Calculated properties

Ga2NP (P3m1), +2.4% biaxial strain in the (10-10) plane, other dimensions held by LDA (remark: doubtful: the average over energy may be far from the value at the Fermi level itself, and can even change the other way) => electronic DOS in a window of about ±0.2 eV centered on the Fermi energy 0.091 states/eV per atom
Hf3PtSe8 (P-3m1), -1.6% biaxial strain in the (0001) plane by rVV10 (remark: without LO-TO splitting) => ω_max(Γ) 225 cm^-1
Ti2Rh (#139) by LAK => Fermi-surface average of v_F 4.278 10⁵ m/s
VAu4 (I4/mmm), +1.5% biaxial strain in the (001) plane by rSCAN => electronic DOS in a window of about ±0.2 eV centered on the Fermi energy 0.631 states/eV per atom
V3C2N (#71), +1.5% (001) biaxial strain by MACE-MPA-0 (machine-learned potential) => volume 9.1 Å3/atom
Ag2ZnSiSe2S2 (Pc) by PBEsol => heat of formation -0.42 eV atom⁻¹
Na4H2O2BrCl (#6) by PET-OMat-S (machine-learned potential) => min. optical phonon freq. at Γ (imag. as negative) 65.72 cm^-1
NbGaBr6 (#148) by r²SCAN (remark: doubtful) => average ε_∞ 7.773, mean long-wavelength refractive index 2.788
Zr2CuAl (Pmmm) by r²SCAN => volume 18.1 Å3/atom
ferroelectric LiTaO3 (R3c) by HSE06 => calculated E_gap 5.32 eV; vs expt.: band gap = 4.7 eV
YAg3Ge (#99) by r²SCAN => electronic DOS in a window of about ±0.2 eV centered on the Fermi energy 0.481 states/eV per atom, Drude plasma energy ħω_p averaged over directions 4.224 eV, Drude plasma frequency for light polarized in the basal plane 4.000 eV, Drude plasma energy ħω_p along the c axis 4.640 eV, (ρλ)_avg over directions 15.69 10⁻¹⁶ Ω m², basal-plane ρλ 16.34 10⁻¹⁶ Ω m²
La2Y2Sn2O (I4/mmm) by HISS => electronic DOS in a window of about ±0.2 eV centered on the Fermi energy 0.839 states/eV per atom